According to EV93, the (100) face of Ni₄GeSi (Pmn2₁, #31) (5.6 Å film) has a N(E) within ~0.2 eV of E_F of 0.661 states/eV per atom.
At the r²SCAN+rVV10 level, calcium manganese tin oxide (CaMn₂SnO₆) (R3, #146) shows a theoretical widest band gap in the vicinity of the Fermi level of 0.681 eV and a theoretical E_LUMO − E_HOMO of 0.446 eV.
At the rev-vdW-DF2 level, a sheet of PbSnTe2 (Amm2) (1 layer) (remark: doubtful) shows a valence band maximum below the vacuum level of 4.33 eV.
According to vdW-DF2, a neutral Si-on-Pt antisite in Zr2PtNi3Si4 (P-4m2) (40-atom cell, from the pure elements) (remark: doubtful: it includes the strain energy of another functional's geometry) has a defect formation energy of 1.81 eV.
According to DFT (PBEsol), zinc-site niobium in sphalerite ZnTe (1 in 16) has a net magnetic moment of the simulation cell (spin only) of 2.926 Bohr magnetons and a largest local spin magnetic moment μ_spin of 1.738 Bohr magnetons.
At the SevenNet-l3i5 (machine-learned potential) level, Sn₃Ni₃CaBa₂Ge₆ (Fmm2, #42) shows a formation energy from the elements of -0.43 eV/atom.
At the DFT (r2SCAN) level, nickel-site cobalt in intermetallic Hf₃PdNi₂Al₃ (P6̄2m, #189) (25% Co) shows an a-axis lattice constant of 6.990 angstrom, a length of lattice vector c of 3.413 angstrom, a ⟨d_NN⟩ (dopant site, 9-fold coordination) of 2.658 angstrom and a change in cell volume per atom of -0.362 %.
At the HSE06+D3 level, a sheet of Hf3ZrS2Se6 (Pm) (1 layer) shows an electron affinity (EA) of 4.91 eV.
At the DFT (r2SCAN) level, the (010) surface of Sc2CuGe2 (C2/m) (6.0 Å film) shows a theoretical E_gap of 0.00 eV.
According to DFT (PBEsol), the (101̄0) face of intermetallic Sc₄Rh₂AuCu (R3̄m, #166) (5.3 Å film) has a N(E) within ~0.2 eV of E_F of 0.832 states/eV per atom.
According to optB88-vdW, the (11-20) surface of Ti2PtAgAl2 (P-6m2) (8.8 Å film) has a workfunction of 4.74 eV.
According to mBEEF, the (11-20) surface of ScAl2 (P6/mmm) (11.1 Å film) (remark: doubtful) has a N(E) within ~0.2 eV of E_F of 0.500 states/eV per atom.
At the PBEsol+SOC level, Pr2O2Te (I4/mmm) shows a net spin moment of 0.78 Bohr magnetons per atom.
At the DFT-LDA level, a two-dimensional crystal of TeSe₂ (C2/m, #12) (4 layers) shows a valence band maximum below the vacuum level of 4.98 eV.
According to DFT (r2SCAN), the (110) surface of MgPt8 (I4/mmm) (17.6 Å film) has a N(E) within ~0.2 eV of E_F of 0.990 states/eV per atom.
According to DFT (PBEsol), the (101) face of YB₂C₂ (I4/mcm, #140) (8.5 Å film) has a N(E) within ~0.2 eV of E_F of 0.184 states/eV per atom.